{"compound": "HfNbC2", "space_group": "P4/mmm", "method": "RPBE", "remark": "doubtful: it includes the strain energy of another functional's geometry", "enthalpy of formation [eV atom⁻¹]": -0.78}
{"compound": "BaSrS3", "space_group": "I41md", "method": "PBEsol+D3(BJ)", "enthalpy of formation [eV atom⁻¹]": -1.98}
{"compound": "Al12P9Sb2As", "space_group": "Cm", "method": "PBE", "enthalpy of formation [eV atom⁻¹]": -0.50}
{"compound": "ZrSrO3", "space_group": "No. 62", "method": "SevenNet-l3i5 (machine-learned potential)", "enthalpy of formation [eV atom⁻¹]": -3.25, "experimental value": "formation enthalpy -1767.3 kJ/mol, or -3.6634 eV/atom (298 K)"}
{"compound": "Sn3CuAu2", "space_group": "No. 164", "method": "optB88-vdW", "enthalpy of formation [eV atom⁻¹]": -0.04}
{"compound": "Sn2Ag3Co3", "space_group": "No. 25", "method": "PBE", "enthalpy of formation [eV atom⁻¹]": 0.29}
{"compound": "NbTiC2", "space_group": "No. 10", "method": "AM05", "remark": "doubtful: it includes the strain energy of another functional's geometry", "enthalpy of formation [eV atom⁻¹]": -0.78}
{"compound": "InScGa2N4", "space_group": "No. 47", "method": "SevenNet-0 (machine-learned potential)", "enthalpy of formation [eV atom⁻¹]": -0.43}
{"compound": "Zn3HgS2Se2", "space_group": "No. 8", "method": "PBE", "enthalpy of formation [eV atom⁻¹]": -0.59}
{"compound": "LaRbSi4", "space_group": "No. 20", "method": "LDA", "enthalpy of formation [eV atom⁻¹]": -0.19}
{"compound": "Zr3N4", "space_group": "Fd-3m", "method": "revPBE", "enthalpy of formation [eV atom⁻¹]": -1.64}
{"compound": "TaS2", "space_group": "R-3m", "method": "PET-OMAD-S (machine-learned potential)", "remark": "doubtful: it includes the strain energy of another functional's geometry", "enthalpy of formation [eV atom⁻¹]": -1.10, "experimental value": "TaS2 (phase not stated): formation enthalpy -84.6 kcal/mol (298 K)"}
{"compound": "Pt2SSeTe2", "space_group": "No. 156", "method": "LDA", "remark": "doubtful: it includes the strain energy of another functional's geometry", "enthalpy of formation [eV atom⁻¹]": -0.39}
{"compound": "FeCdBr4", "space_group": "No. 12", "system": "freestanding sheet, 1-layer slab", "method": "r2SCAN+rVV10", "remark": "doubtful: it includes the strain energy of another functional's geometry", "enthalpy of formation [eV atom⁻¹]": -0.98}
{"compound": "SnHfPb2O6", "space_group": "No. 38", "method": "WC", "remark": "doubtful: it includes the strain energy of another functional's geometry", "enthalpy of formation [eV atom⁻¹]": -2.00}
{"compound": "Mn3Co3AsP2", "space_group": "P-62m", "method": "LDA", "remark": "doubtful: it includes the strain energy of another functional's geometry", "enthalpy of formation [eV atom⁻¹]": -0.45}
{"compound": "gamma-TaNO", "method": "PBE", "remark": "doubtful: it includes the strain energy of another functional's geometry", "enthalpy of formation [eV atom⁻¹]": -2.02}
{"compound": "AlGa3InP2As3", "space_group": "No. 8", "method": "PBEsol", "enthalpy of formation [eV atom⁻¹]": -0.33}
{"compound": "BiSbSeTe2", "space_group": "No. 160", "system": "freestanding sheet, 1-layer slab", "method": "LDA", "enthalpy of formation [eV atom⁻¹]": -0.12}
{"compound": "ordered Si0.5Sn0.5", "space_group": "No. 44", "method": "LDA", "remark": "doubtful: it includes the strain energy of another functional's geometry", "enthalpy of formation [eV atom⁻¹]": 0.16}
{"compound": "TiSi3C4", "space_group": "No. 156", "method": "PET-MAD-S 1.6 (machine-learned potential)", "enthalpy of formation [eV atom⁻¹]": -0.28}
{"compound": "NaH4AsO5", "space_group": "No. 11", "method": "PBE", "remark": "doubtful: it includes the strain energy of another functional's geometry", "enthalpy of formation [eV atom⁻¹]": -1.21}
{"compound": "AlIn2P3", "space_group": "No. 44", "method": "PBE+D3(BJ)", "remark": "doubtful: it includes the strain energy of another functional's geometry", "enthalpy of formation [eV atom⁻¹]": -0.31}
{"compound": "ZnHg2Te3", "space_group": "No. 44", "method": "PBE+D3", "enthalpy of formation [eV atom⁻¹]": -0.21}
{"compound": "AlGa5P6", "space_group": "No. 6", "method": "PET-OMat-S (machine-learned potential)", "enthalpy of formation [eV atom⁻¹]": -0.46}
{"compound": "MgGeO3", "space_group": "Cm", "method": "MACE-MPA-0+D3(BJ) (machine-learned potential)", "enthalpy of formation [eV atom⁻¹]": -2.18, "experimental value": "MgGeO3 (phase not stated): formation enthalpy -1208.3 kJ/mol (298 K)"}
{"compound": "SnGeSe2", "space_group": "Pmc21", "system": "sheet, 1 layer", "method": "PET-MAD-S 1.6 (machine-learned potential)", "remark": "doubtful: it includes the strain energy of another functional's geometry", "enthalpy of formation [eV atom⁻¹]": -0.23}
{"compound": "MoReSe4", "space_group": "Cm", "system": "sheet, 1 layer", "method": "PBE+D3(BJ)", "enthalpy of formation [eV atom⁻¹]": -0.30}
{"compound": "WReS4", "space_group": "No. 6", "method": "LDA", "remark": "doubtful: it includes the strain energy of another functional's geometry", "enthalpy of formation [eV atom⁻¹]": -0.74}
{"compound": "ZrPtGe", "space_group": "F-43m", "method": "PBE", "remark": "doubtful: it includes the strain energy of another functional's geometry", "enthalpy of formation [eV atom⁻¹]": -1.00}
{"compound": "VTiGe2Si2", "space_group": "No. 22", "method": "PET-MAD-S 1.6 (machine-learned potential)", "enthalpy of formation [eV atom⁻¹]": -0.35}
{"compound": "CoTa2", "space_group": "No. 140", "method": "PET-OMat-S (machine-learned potential)", "enthalpy of formation [eV atom⁻¹]": -0.24}